First-principles data

Cu2 Ni3 (C2/m, #12) | DFT (PBEsol) | formation energy: 0.0 eV per atom
As1 O2 (P21, #4) | r2SCAN+rVV10 | formation energy: -1.2 eV per atom; vs observed: As1 O2 (phase not stated): formation enthalpy = -1.269 eV/atom (298 K)
Bi1 Cs1 O2 (Pbcm, #57) | r2SCAN+rVV10 | formation energy: -1.5 eV per atom
Ti5CN3 (R3) | DFT (r2SCAN) | formation energy: -1.6 eV per atom
HgZnSn2P4 (I-4) | hybrid DFT (HSE06) | formation energy: -0.1 eV per atom
ZrCl2 (P63/mmc) | HSE06+D3 | formation energy: -1.9 eV per atom; vs observed: ZrCl2 (phase not stated): formation enthalpy = -120 kcal/mol (single crystal, 298.15 K)
Pd2GaO6 (P42/mnm) | DFT (r2SCAN) | formation energy: -0.8 eV per atom
MnAl30SiO48 (P1) | DFT (r2SCAN) | formation energy: -3.1 eV per atom
Hf3Sn2O8 (Pc) | DFT (r2SCAN) | formation energy: -3.0 eV per atom
Be1 Ca16 La7 O48 Sb8 (P1, #1) | r2SCANh | formation energy: -2.8 eV per atom
B2 Pd3 (Ia-3, #206) | DFT (r2SCAN) | formation energy: -0.1 eV per atom
Ir4 Zr3 (R-3, #148) | DFT (r2SCAN) | formation energy: -0.8 eV per atom
Ca3 Hg1 O6 (C2, #5) | DFT (r2SCAN) | formation energy: -2.0 eV per atom
Cu3 Mn2 O4 Se3 Sr3 (Pm, #6) | DFT (r2SCAN) | formation energy: -1.7 eV per atom
Cs1 N4 O2 Pa3 (P4/mmm, #123) | r2SCAN+rVV10 | formation energy: -2.2 eV per atom
Mn4 Pt5 (I4/mmm, #139) | DFT (LDA) | formation energy: -0.2 eV per atom